First-principles data

monoclinic Cd2PdBr8 (space group #12) was studied in r2SCAN+rVV10, where its electron density of states mass equals 8.3 m_e, its effective density of conduction states at 300 K equals 6e+20 per cm³, its distance to the next conduction band equals 0.13 eV, its hole mass equals 2.0 m_e, its hole density of states mass equals 3.3 m_e and its effective density of valence states at 300 K equals 1.5e+20 per cm³.

α-copper(II) orthovanadate (space group #2) was studied in r2SCAN, where its electron density of states mass equals 9.9 m_e, its effective density of conduction states at 300 K equals 7.8e+20 per cm³, its distance to the next conduction band of its spin equals 0.01 eV, its hole mass equals 6.7 m_e, its hole density of states mass equals 7.9 m_e and its effective density of valence states at 300 K equals 5.6e+20 per cm³.

triclinic C17H14N2O4 (space group #2) was studied in r2SCAN+rVV10, where its electron density of states mass equals 11 m_e, its effective density of conduction states at 300 K equals 8.8e+20 per cm³, its distance to the next conduction band equals 0.00 eV, its hole mass equals 5.5 m_e, its hole density of states mass equals 7.4 m_e and its effective density of valence states at 300 K equals 5.1e+20 per cm³.

Within r2SCAN, triclinic KLi2SnF8 (space group #2) is found to have an electron density of states mass of 5.6 m_e, an effective density of conduction states at 300 K of 3.3e+20 per cm³, a distance to the next conduction band of its spin of 3.97 eV, a distance to the conduction bottom of the other spin of 3.56 eV, a hole mass of 27 m_e and a hole density of states mass of 13 m_e.

Within r2SCAN, BiVO4 (space group C2) is found to have an electron density of states mass of 1.4 m_e, an effective density of conduction states at 300 K of 4.3e+19 per cm³, a distance to the next conduction band of 0.43 eV, a hole mass of 2.5 m_e, a hole density of states mass of 6.3 m_e and an effective density of valence states at 300 K of 3.9e+20 per cm³.

Within r2SCAN+U, tetragonal barium manganese tetrafluoride (space group #140) is found to have an electron density of states mass of 0.64 m_e, an effective density of conduction states at 300 K of 1.3e+19 per cm³, a distance to the next conduction band of its spin of 1.34 eV, a hole mass of 11 m_e, a hole density of states mass of 15 m_e and an effective density of valence states at 300 K of 1.4e+21 per cm³.

Gd2SnAt2 (space group P-3m1) was studied in r2SCAN+rVV10, where its electron density of states mass equals 1.1 m_e, its effective density of conduction states at 300 K equals 2.9e+19 per cm³, its distance to the next conduction band of its spin equals 0.00 eV, its hole mass equals 0.99 m_e, its hole density of states mass equals 1.5 m_e and its effective density of valence states at 300 K equals 4.6e+19 per cm³.

Within r2SCAN, Cs2TlZn2F7 (space group I4/mmm) is found to have an electron density of states mass of 0.58 m_e, an effective density of conduction states at 300 K of 1.1e+19 per cm³, a distance to the next conduction band of 0.53 eV, a hole mass of 2.5 m_e, a hole density of states mass of 5.4 m_e and an effective density of valence states at 300 K of 3.2e+20 per cm³.

Within r2SCAN+rVV10, triclinic C16H12N2S4 (space group #2) is found to have an electron density of states mass of 3.1 m_e, an effective density of conduction states at 300 K of 1.4e+20 per cm³, a distance to the next conduction band of 0.11 eV, a hole mass of 2.1 m_e, a hole density of states mass of 2.9 m_e and an effective density of valence states at 300 K of 1.2e+20 per cm³.

monoclinic GaSbF6 (space group #12) was studied in r2SCAN, where its electron density of states mass equals 0.79 m_e, its effective density of conduction states at 300 K equals 1.7e+19 per cm³, its distance to the next conduction band equals 1.48 eV, its hole mass equals 1.7 m_e, its hole density of states mass equals 5.4 m_e and its effective density of valence states at 300 K equals 3.2e+20 per cm³.

Within r2SCAN, Li3BiS3 (space group R-3) is found to have an electron density of states mass of 4.4 m_e, an effective density of conduction states at 300 K of 2.3e+20 per cm³, a distance to the next conduction band of 0.09 eV, a hole mass of 1.3 m_e, a hole density of states mass of 1.2 m_e and an effective density of valence states at 300 K of 3.4e+19 per cm³.

cubic WFeSi (space group #216) was studied in r2SCAN, where its electron density of states mass equals 0.35 m_e, its effective density of conduction states at 300 K equals 5.1e+18 per cm³, its distance to the next conduction band equals 1.42 eV, its hole mass equals 0.93 m_e, its hole density of states mass equals 4.1 m_e and its effective density of valence states at 300 K equals 2.1e+20 per cm³.

Within r2SCAN+rVV10, triclinic Li2ThSnBr8 (space group #2) is found to have an electron density of states mass of 6.9 m_e, an effective density of conduction states at 300 K of 4.6e+20 per cm³, a distance to the next conduction band of 0.08 eV, a hole mass of 1.6 m_e, a hole density of states mass of 2.7 m_e and an effective density of valence states at 300 K of 1.1e+20 per cm³.

Within r2SCAN, ZnHfF6 (space group Fm-3m) is found to have an electron density of states mass of 0.59 m_e, an effective density of conduction states at 300 K of 1.1e+19 per cm³, a distance to the next conduction band of 0.74 eV, a hole mass of 1.5 m_e, a hole density of states mass of 13 m_e and an effective density of valence states at 300 K of 1.2e+21 per cm³.

IO2F (space group P212121) was studied in r2SCAN+rVV10, where its electron density of states mass equals 1.7 m_e, its effective density of conduction states at 300 K equals 5.8e+19 per cm³, its distance to the next conduction band equals 0.00 eV, its hole mass equals 2.3 m_e, its hole density of states mass equals 3.6 m_e and its effective density of valence states at 300 K equals 1.7e+20 per cm³.

Within r2SCAN, orthorhombic lead zirconium oxide (space group #62) is found to have an electron density of states mass of 0.42 m_e, an effective density of conduction states at 300 K of 6.8e+18 per cm³, a distance to the next conduction band of 0.46 eV, a hole mass of 0.97 m_e, a hole density of states mass of 2.0 m_e and an effective density of valence states at 300 K of 7e+19 per cm³.

Cs2Ho2PaS6 (space group C2/m) was studied in r2SCAN+rVV10, where its electron density of states mass equals 1.5 m_e, its effective density of conduction states at 300 K equals 4.5e+19 per cm³, its distance to the next conduction band of its spin equals 0.09 eV, its distance to the conduction bottom of the other spin equals 0.10 eV, its hole density of states mass equals 11 m_e and its effective density of valence states at 300 K equals 9.5e+20 per cm³.

Within r2SCAN, rhombohedral SnTaV3O12 (space group #161) is found to have an electron density of states mass of 5.7 m_e, an effective density of conduction states at 300 K of 3.4e+20 per cm³, a distance to the next conduction band of 0.00 eV, a hole mass of 4.5 m_e, a hole density of states mass of 4.9 m_e and an effective density of valence states at 300 K of 2.7e+20 per cm³.

Within r2SCAN+rVV10, cubic BaCaAuSb (space group #216) is found to have an electron density of states mass of 1.1 m_e, an effective density of conduction states at 300 K of 2.8e+19 per cm³, a distance to the next conduction band of 0.83 eV, a hole mass of 0.29 m_e, a hole density of states mass of 1.5 m_e and an effective density of valence states at 300 K of 4.5e+19 per cm³.

trigonal ordered Cd0.2Zn0.8Te (space group #156) was studied in r2SCAN+rVV10, where its electron density of states mass equals 0.12 m_e, its effective density of conduction states at 300 K equals 1.1e+18 per cm³, its distance to the next conduction band equals 0.12 eV, its hole mass equals 0.91 m_e, its hole density of states mass equals 1.3 m_e and its effective density of valence states at 300 K equals 3.5e+19 per cm³.

triclinic Cs2PSe5 (space group #2) was studied in r2SCAN+rVV10, where its electron density of states mass equals 1.8 m_e, its effective density of conduction states at 300 K equals 6.1e+19 per cm³, its distance to the next conduction band equals 0.40 eV, its hole mass equals 2.4 m_e, its hole density of states mass equals 3.8 m_e and its effective density of valence states at 300 K equals 1.9e+20 per cm³.

tetragonal AgCu2PS4 (space group #121) was studied in r2SCAN, where its electron density of states mass equals 0.26 m_e, its effective density of conduction states at 300 K equals 3.2e+18 per cm³, its distance to the next conduction band equals 0.34 eV, its hole mass equals 1.0 m_e, its hole density of states mass equals 2.2 m_e and its effective density of valence states at 300 K equals 8.2e+19 per cm³.

monoclinic FeInCrF6 (space group #5) was studied in r2SCAN+U, where its electron density of states mass equals 2.3 m_e, its effective density of conduction states at 300 K equals 8.5e+19 per cm³, its distance to the next conduction band of its spin equals 0.32 eV, its distance to the conduction bottom of the other spin equals 0.83 eV, its hole density of states mass equals 27 m_e and its effective density of valence states at 300 K equals 3.4e+21 per cm³.

monoclinic Fr2GaAlSe4 (space group #5) was studied in r2SCAN+rVV10, where its electron density of states mass equals 0.29 m_e, its effective density of conduction states at 300 K equals 3.9e+18 per cm³, its distance to the next conduction band equals 0.80 eV, its hole mass equals 2.0 m_e, its hole density of states mass equals 3.5 m_e and its effective density of valence states at 300 K equals 1.6e+20 per cm³.